Calculated properties

inward hopping of N at the Al termination of RuAl(100), θ_N = 5.6 nm⁻² (4 atoms/cell), least-bound atom, IS: lowest subsurface minimum at depth ≤ 2.15 Å, FS: lowest minimum at depth 2.15–4.3 Å, rest of the adlayer still adsorbed by BEEF-vdW on rescaled rev-vdW-DF2 geometries (remark: not checked against measurements; metastable, as a structure with another adatom moved lies lower; a lower minimum on the outer side makes the barrier from there higher; not the effective barrier, as the route passes a lower minimum that would trap the atom) => energy of the saddle point relative to the starting site, without zero-point energy 1.44 eV
outward diffusion of Cl at the Si-terminated tetragonal MoSi2(112) surface, 1.2 Cl atoms/nm², from its most stable site up to 2.15 Å deep to that on the surface by RPBE on rescaled rev-vdW-DF2 geometries (remark: not checked against measurements; a host atom moved far off its site; metastable, as a structure with a displaced host atom lies over 1 eV lower; a lower route may have been missed; the saddle leads to a state with a displaced host atom; not the effective barrier, as the route passes a lower minimum that would trap the atom) => energy of the saddle point relative to the starting site, without zero-point energy 0.09 eV
upward diffusion of subsurface hydrogen at the Ni/Si-terminated (010) facet of NiSi, axis convention b < a < c, the least-bound H of an adlayer with θ(H) = 10.4 nm⁻² (6 per cell), other H atoms remaining on the surface, hop from the preferred site 2.15–4.3 Å deep to the preferred site 0–2.15 Å deep by RPBE on rescaled rev-vdW-DF2 geometries (remark: not checked against measurements; not the effective barrier, as the route passes a lower minimum that would trap the atom) => energy of the saddle point relative to the starting site, without zero-point energy 0.20 eV
subsurface O migration toward the (111) surface of Pt, 7 O* per cell, areal density 14.8 nm⁻², weakest-binding O emerging from its minimum-energy site ≤ 2.15 Å deep to its minimum-energy surface site, other O* staying adsorbed by BEEF-vdW on rescaled rev-vdW-DF2 geometries (remark: not checked against measurements; a host atom moved far off its site; metastable, as a structure with a displaced host atom lies lower; the saddle leads to a state with a displaced host atom; not the effective barrier, as the route passes a lower minimum that would trap the atom) => energy of the saddle point relative to the starting site, without zero-point energy 1.22 eV
outward F diffusion at Al-terminated θ-CuAl2(001), F coverage 5.5 nm⁻² (4 per cell), least strongly bound atom, lowest-energy site at depth 2.15–5 Å → lowest-energy subsurface site at depth ≤ 2.15 Å, others stay on the surface by r2SCAN+rVV10 on rescaled rev-vdW-DF2 geometries (remark: not checked against measurements; not the effective barrier, as the route passes a lower minimum that would trap the atom) => energy of the saddle point relative to the starting site, without zero-point energy 1.55 eV
subsurface F migration toward the (0001) surface of Ru, the most weakly bound atom of an adsorbed layer of 5.2 F atoms/nm² (3 per cell), with the others left on the surface, from its most stable site 2.15 to 4.3 Å deep to that on the surface by RPBE on rescaled rev-vdW-DF2 geometries (remark: not checked against measurements; metastable, as a structure with a displaced host atom lies lower; the saddle leads to a state with a displaced host atom; the saddle leads to a state with another adatom moved; not the effective barrier, as the route passes a lower minimum that would trap the atom) => energy of the saddle point relative to the starting site, without zero-point energy 1.27 eV
outward diffusion of S at the Si-terminated CoSi2(111) surface, 2.0 S atoms/nm², from its most stable site 2.58 to 5.16 Å deep to that up to 2.58 Å deep by RPBE on rescaled rev-vdW-DF2 geometries (remark: not checked against measurements; the thin clean slab is slightly more stable with its upper planes slid; metastable, as a structure with a displaced host atom lies over 1 eV lower; the saddle leads to a state with a displaced host atom; not the effective barrier, as the route passes a lower minimum that would trap the atom) => energy of the saddle point relative to the starting site, without zero-point energy 0.18 eV
outward F diffusion at TaSi2(10-12) (Si-terminated), F coverage 4.9 nm⁻² (5 per cell), least strongly bound atom, lowest-energy site at depth 2.15–4.3 Å → lowest-energy subsurface site at depth ≤ 2.15 Å, others stay on the surface by RPBE on rescaled rev-vdW-DF2 geometries (remark: not checked against measurements; a host atom moved far off its site; a lower route may have been missed; the saddle leads to a state with a displaced host atom; not the effective barrier, as the route passes a lower minimum that would trap the atom) => energy of the saddle point relative to the starting site, without zero-point energy 0.72 eV